[transition-state theory on RPBE with r2SCAN+rVV10's prefactor] Au adatom at a close-packed Al(100) step (remark: the same calculation in r2SCAN+rVV10 missed its lab check on barriers; the prefactor is assumed, and may be tenfold off): exchange rate per path for step descent at 25 °C = 57 s⁻¹, exchange rate per path for step descent at 100 °C = 8000 s⁻¹, exchange rate per path for step descent at 250 °C = 2.2e+06 s⁻¹, exchange rate per path for step descent at 400 °C = 5e+07 s⁻¹
[transition-state theory on r2SCAN+rVV10 with PBEsol's prefactor] adsorbed Mg monomer at a type-B step (triangular microfacet) on Hf(0001) (remark: this method missed its lab check on barriers; the slab's magnetism may be an artefact; the prefactor is assumed, and may be tenfold off): exchange rate per path for step descent at 25 °C = 2.7e-05 s⁻¹, exchange rate per path for step descent at 100 °C = 0.072 s⁻¹, exchange rate per path for step descent at 250 °C = 590 s⁻¹, exchange rate per path for step descent at 400 °C = 87000 s⁻¹
[transition-state theory on RPBE with PBEsol's prefactor] adsorbed Ag monomer at a type-B step (triangular microfacet) on Zr(0001) (remark: the same calculation in r2SCAN+rVV10 missed its lab check on barriers; the program warned about an electronic state; the slab's magnetism may be an artefact; the prefactor is assumed, and may be tenfold off): exchange rate per path for step descent at 25 °C = 5200 s⁻¹, exchange rate per path for step descent at 100 °C = 250000 s⁻¹, exchange rate per path for step descent at 250 °C = 2.1e+07 s⁻¹, exchange rate per path for step descent at 400 °C = 2.5e+08 s⁻¹
[transition-state theory on PBEsol with r2SCAN+rVV10's prefactor] a single Nb adatom at an A step (with a square microfacet) of Os(0001) (remark: the same calculation in r2SCAN+rVV10 missed its lab check on barriers; the prefactor is assumed, and may be tenfold off): exchange rate per path for step descent at 25 °C = 0.00048 s⁻¹, exchange rate per path for step descent at 100 °C = 0.71 s⁻¹, exchange rate per path for step descent at 250 °C = 2900 s⁻¹, exchange rate per path for step descent at 400 °C = 300000 s⁻¹
[transition-state theory on r2SCAN+rVV10] adsorbed Cu monomer at a type-B step (triangular microfacet) on Mg(0001) (remark: this method missed its lab check on barriers; the adatom is metastable, as it's lower once it enters or rearranges the surface; the prefactor is assumed, and may be tenfold off; only a scale, as the barrier is under 3 kT): exchange rate per path for step descent at 25 °C = 1.9e+12 s⁻¹, exchange rate per path for step descent at 100 °C = 1.9e+12 s⁻¹, exchange rate per path for step descent at 250 °C = 2e+12 s⁻¹, exchange rate per path for step descent at 400 °C = 2e+12 s⁻¹
[transition-state theory on PBEsol with r2SCAN+rVV10's prefactor] lone Zn adatom at a square-microfaceted A step on Re(0001) (remark: the same calculation in r2SCAN+rVV10 missed its lab check on barriers; the prefactor is assumed, and may be tenfold off): exchange rate per path for step descent at 25 °C = 0.0039 s⁻¹, exchange rate per path for step descent at 100 °C = 3.5 s⁻¹, exchange rate per path for step descent at 250 °C = 8300 s⁻¹, exchange rate per path for step descent at 400 °C = 610000 s⁻¹
[transition-state theory on PBEsol with r2SCAN+rVV10's prefactor] a single Ni adatom at an A step (with a square microfacet) of Cu(111) (remark: the same calculation in r2SCAN+rVV10 missed its lab check on barriers; the prefactor is assumed, and may be tenfold off): exchange rate per path for step descent at 25 °C = 4.8e+07 s⁻¹, exchange rate per path for step descent at 100 °C = 4.1e+08 s⁻¹, exchange rate per path for step descent at 250 °C = 4.8e+09 s⁻¹, exchange rate per path for step descent at 400 °C = 1.9e+10 s⁻¹
[transition-state theory on PBEsol] a single Zr adatom at an A step (with a square microfacet) of Ti(0001) (remark: the same calculation in r2SCAN+rVV10 missed its lab check on barriers; the program warned about an electronic state; the prefactor is assumed, and may be tenfold off): exchange rate per path for step descent at 25 °C = 190 s⁻¹, exchange rate per path for step descent at 100 °C = 20000 s⁻¹, exchange rate per path for step descent at 250 °C = 4.1e+06 s⁻¹, exchange rate per path for step descent at 400 °C = 7.9e+07 s⁻¹
[transition-state theory on r2SCAN+rVV10 with PBEsol's prefactor] Co adatom at a close-packed Ta(110) step (remark: this method missed its lab check on barriers; functionals disagree on its spin; the slab's magnetism may be an artefact; the prefactor is assumed, and may be tenfold off): exchange rate per path for step descent at 25 °C = 6.2 s⁻¹, exchange rate per path for step descent at 100 °C = 1300 s⁻¹, exchange rate per path for step descent at 250 °C = 570000 s⁻¹, exchange rate per path for step descent at 400 °C = 1.7e+07 s⁻¹
[transition-state theory on r2SCAN+rVV10] Mg adatom at a close-packed Pt(100) step (remark: this method missed its lab check on barriers; the program warned about an electronic state; the prefactor is assumed, and may be tenfold off): exchange rate per path for step descent at 25 °C = 8.9e-07 s⁻¹, exchange rate per path for step descent at 100 °C = 0.0053 s⁻¹, exchange rate per path for step descent at 250 °C = 110 s⁻¹, exchange rate per path for step descent at 400 °C = 26000 s⁻¹
[transition-state theory on PBEsol with r2SCAN+rVV10's prefactor] lone Zn adatom at a square-microfaceted A step on Au(111) (remark: the same calculation in r2SCAN+rVV10 missed its lab check on barriers; the prefactor is assumed, and may be tenfold off): exchange rate per path for step descent at 25 °C = 1.4e+10 s⁻¹, exchange rate per path for step descent at 100 °C = 3.8e+10 s⁻¹
[transition-state theory on PBEsol] a single Bi adatom at a B step (with a triangular microfacet) of Pd(111) (remark: the same calculation in r2SCAN+rVV10 missed its lab check on barriers; the program warned about an electronic state; the prefactor is assumed, and may be tenfold off): exchange rate per path for step descent at 25 °C = 7.9e+08 s⁻¹, exchange rate per path for step descent at 100 °C = 3.6e+09 s⁻¹, exchange rate per path for step descent at 250 °C = 2e+10 s⁻¹, exchange rate per path for step descent at 400 °C = 5.3e+10 s⁻¹
[transition-state theory on RPBE with r2SCAN+rVV10's prefactor] adsorbed Zn monomer at a type-B step (triangular microfacet) on Ag(111) (remark: the same calculation in r2SCAN+rVV10 missed its lab check on barriers; the prefactor is assumed, and may be tenfold off): exchange rate per path for step descent at 25 °C = 2.5e+10 s⁻¹, exchange rate per path for step descent at 100 °C = 5.8e+10 s⁻¹
[transition-state theory on RPBE with r2SCAN+rVV10's prefactor] Pd adatom at a close-packed Mo(110) step (remark: the same calculation in r2SCAN+rVV10 missed its lab check on barriers; the prefactor is assumed, and may be tenfold off): exchange rate per path for step descent at 25 °C = 1.2e-06 s⁻¹, exchange rate per path for step descent at 100 °C = 0.0053 s⁻¹, exchange rate per path for step descent at 250 °C = 72 s⁻¹, exchange rate per path for step descent at 400 °C = 14000 s⁻¹
[transition-state theory on r2SCAN+rVV10 with RPBE's prefactor] lone Zr adatom at a square-microfaceted A step on Co(0001) (remark: this method missed its lab check on barriers; the prefactor is assumed, and may be tenfold off): exchange rate per path for step descent at 25 °C = 0.012 s⁻¹, exchange rate per path for step descent at 100 °C = 8.4 s⁻¹, exchange rate per path for step descent at 250 °C = 15000 s⁻¹, exchange rate per path for step descent at 400 °C = 980000 s⁻¹
[transition-state theory on PBEsol] Sb adatom at a close-packed V(110) step (remark: the same calculation in r2SCAN+rVV10 missed its lab check on barriers; the prefactor is assumed, and may be tenfold off): exchange rate per path for step descent at 25 °C = 1.7e+07 s⁻¹, exchange rate per path for step descent at 100 °C = 1.7e+08 s⁻¹, exchange rate per path for step descent at 250 °C = 2.3e+09 s⁻¹, exchange rate per path for step descent at 400 °C = 9.6e+09 s⁻¹
[transition-state theory on r2SCAN+rVV10 with PBEsol's prefactor] a single Rh adatom at an A step (with a square microfacet), with Sn in every second site of its edge, of Rh(111) (remark: this method missed its lab check on barriers; the slab's magnetism may be an artefact; the added element's arrangement is assumed; the prefactor is assumed, and may be tenfold off; only a scale, as the barrier is under 3 kT): exchange rate per path for step descent at 400 °C = 3.9e+11 s⁻¹
[transition-state theory on PBEsol with r2SCAN+rVV10's prefactor] lone Al adatom at a square-microfaceted A step on Zn(0001) (remark: the same calculation in r2SCAN+rVV10 missed its lab check on barriers; the adatom is metastable, as it's lower once it enters or rearranges the surface; the prefactor is assumed, and may be tenfold off; only a scale, as the barrier is under 3 kT): exchange rate per path for step descent at 25 °C = 1.3e+12 s⁻¹, exchange rate per path for step descent at 100 °C = 1.5e+12 s⁻¹, exchange rate per path for step descent at 250 °C = 1.7e+12 s⁻¹, exchange rate per path for step descent at 400 °C = 1.9e+12 s⁻¹
[transition-state theory on r2SCAN+rVV10] adsorbed Ti monomer at a type-B step (triangular microfacet) on Ir(111) (remark: this method missed its lab check on barriers; the program warned about an electronic state; the prefactor is assumed, and may be tenfold off): exchange rate per path for step descent at 25 °C = 1.9 s⁻¹, exchange rate per path for step descent at 100 °C = 560 s⁻¹, exchange rate per path for step descent at 250 °C = 360000 s⁻¹, exchange rate per path for step descent at 400 °C = 1.3e+07 s⁻¹